When N on O's site near the interface of amorphous HfO2 on amorphous InGa3Zn2O8 (2.3 Å into the amorphous InGa3Zn2O8 from interface 1, at a site bonded to 2 Ga + 1 In) is calculated with HISS (remark: one site in one model; includes a wider rearrangement of the stack; not converged with the cell's size; its depth differs with its charge; the same calculation in HSE06 missed its lab check), the thermodynamic charge-state transition energy (+5/+4) measured from the valence band top of amorphous InGa$_{3}$Zn$_{2}$O$_{8}$ is 1.36 eV.
When N_O near the a-Al$_{2}$O$_{3}$/a-InGa$_{3}$Zn$_{2}$O$_{8}$ interface (0.2 Å deep in a-InGa$_{3}$Zn$_{2}$O$_{8}$, measured from interface 1) is calculated with HSE06 (remark: one site in one model; a nearby site is lower; a lower state of another sort isn't counted; includes a wider rearrangement of the stack; this method missed its lab check), the thermodynamic charge-state transition energy (+3/+2) measured from the valence band top of amorphous InGa$_{3}$Zn$_{2}$O$_{8}$ is 1.76 eV.